r2SCAN gives a substitutional Sc impurity at the Ga site adjacent to interstitial N in wurtzite gallium nitride (space group P6$_{3}$mc) (charge -1, C1 symmetry, local vibrational mode: the highest of 5, an asymmetric N-N-Ga stretch) (remark: the structure may be metastable in r2SCAN) a Δω$_{harm}$ (¹⁴N → ¹⁵N at the defect N) of -24.0 cm⁻¹ and a harmonic mode shift Δν on ¹⁵N labelling of one ¹⁴N site 1.45 Å away from the defect N of -11.1 cm⁻¹.